Simulation summary

Within AM05, KCaBr2I (Pmma) is found to have an atomic volume of 38.5 Å³/atom.
Within PET-OMat-S+D3(BJ) (machine-learned potential), GaAl4As5 (R3m) is found to have an atomic volume of 22.8 Å³/atom.